{"formula": "mono-Cl-terminated Si(100)-(2×1) (one Cl bonded to each dimer atom)", "case": "etch step (*O)2(*SiCl)SiCl + Cl(g) → (*O)2SiCl2 + *SiCl• (Cl• breaking the Si-Si dimer bond; O inserted in two of its back bonds), 1.18 nm² surface cell", "xc": "rev-vdW-DF2//r2SCAN+rVV10", "remark": "not checked against measurements; without the halogen atom's spin-orbit coupling", "reactant adsorption energy before reaction (negative means binding) [eV]": -0.43}
{"formula": "amorphous SiO₂ with 4.1 F/nm²", "case": "etch step (*O)SiF3 + H(g) → *OH + SiF3(g) (H• breaking the last Si-O back bond, from the O side; once the site has reacted with 2 HF), initial first coordination shell of one Si: F at 1.56, 1.57, 1.57 Å and O at 1.60 Å, in-plane cell area 1.45 nm²", "xc": "ωB97M-V//r2SCAN+rVV10", "remark": "not checked against measurements; one patch of a glass that a learned potential made; one site of one small amorphous model; the surface is metastable, as it has a lower form", "reactant adsorption energy before reaction (negative means binding) [eV]": 0.02, "ΔE_rxn (separated reactants → separated products) [eV]": 1.10}
{"formula": "β-Si₃N₄(0001) with 6.0 × 10^14 cm⁻² NH₂ and 6.0 × 10^14 cm⁻² NH", "case": "etch step (*N)2(*NH)SiF + HF(g) → (*N)2SiF2···*NH2 (HF adding across the Si-N back bond (to *NH)), 1.50 nm² surface cell", "xc": "r2SCAN+rVV10", "remark": "not checked against measurements", "reactant adsorption energy before reaction (negative means binding) [eV]": -0.82, "product energy with respect to the separated reactants [eV]": 0.11, "ΔE (separated reactants → product, best site) [eV]": 0.05}
{"formula": "Ge(110), with one H on each top Ge atom", "case": "etch step (*Ge)(*GeH)GeBr2 + HBr(g) → (*Ge)GeBr3 + *GeH2 (HBr breaking the Ge-Ge chain bond; once the site has reacted with 1 HBr), 1.36 nm² cell", "xc": "r2SCAN+rVV10", "remark": "not checked against measurements", "E_ads of the reactant (negative if bound) [eV]": -0.24}